Simulation summary

With GAM, we obtain for the (001) facet of monoclinic intermetallic Au5Zn2 (C2/c, No. 15) (film thickness 11.0 Å) a calculated band gap of 0.00 eV.
With optB86b-vdW+U, we obtain for the neutral F interstitial in rhombohedral UCaO4 (calculated in a cell of 24 atoms) a cell spin magnetic moment of 1.001 μB and a maximum site-projected spin moment of 0.179 μB.
With DFT-LDA, we obtain for the (11-20) facet of trigonal HfTa2NbN4 (hafnium tantalum niobium nitride) (P3m1, No. 156) (film thickness 6.0 Å) a near-Fermi-level density of states (DOS, window half-width ≈ 0.2 eV) of 0.590 states/eV per atom.
Calculations on Br on the F site in cubic ScF3 (1 of 24 replaced) with r2SCAN+SOC yield a calculated largest eigenvalue gap in the neighborhood of the Fermi level of 4.625 eV and a calculated energy gap between occupied and unoccupied states of 4.625 eV.
Calculations on rhombohedral Mg3Ga2O6 (magnesium gallium oxide) (R3m, No. 160) with WC yield a calculated largest eigenvalue gap in the neighborhood of the Fermi level of 2.585 eV and a calculated energy gap between occupied and unoccupied states of 2.585 eV.
Calculations on a neutral B vacancy in trigonal Ti2TaB6 (titanium tantalum boride) (P-31m, No. 162) (27-site supercell, all Δμ = 0 relative to the elemental phases) with r2SCAN+SOC yield a formation energy of 1.80 eV.
Calculations on the (100) facet of monoclinic intermetallic PtNi6Zn2 (C2/m, No. 12) (film thickness 7.6 Å) with r2SCAN meta-GGA yield a near-Fermi-level density of states (DOS, window half-width ≈ 0.2 eV) of 0.821 states/eV per atom, a spin polarization around the Fermi energy of -48.22 % and a maximum site-projected spin moment of 0.942 μB.
With DFT (PBEsol), we obtain for Li on the Ti site (15-fold site) in Mn5Si3-type Ti5Si3 (1 of 20 replaced) a substitution energy of 1.69 eV.
Calculations on Mg on the Bi site in hexagonal Zr2BiAs (zirconium bismuth arsenide) (P6_3/mmc, No. 194) (1 of 8 replaced) with r2SCAN+SOC yield a near-Fermi-level density of states (DOS, window half-width ≈ 0.4 eV) of 0.436 states/eV per atom.
Calculations on the (010) facet of orthorhombic SnO (tin oxide) (P2_12_12_1, No. 19) (film thickness 13.6 Å) with r2SCAN meta-GGA yield an ionisation energy of 5.00 eV. When SnO (P4/nmm) is measured, the ionisation energy is 4.65 eV (film, p-type, measured in air, photoelectron spectroscopy in air).
With r2SCAN meta-GGA, we obtain for a neutral Al-on-Zn antisite defect in tetragonal intermetallic Ba4ZnAl (P4/mmm, No. 123) (calculated in a cell of 24 atoms) a near-Fermi-level density of states (DOS, window half-width ≈ 0.4 eV) of 0.860 states/eV per atom.
With rVV10, we obtain for rhombohedral CdAt2 (R-3m, No. 166) a formation energy per atom of -0.60 eV atom⁻¹.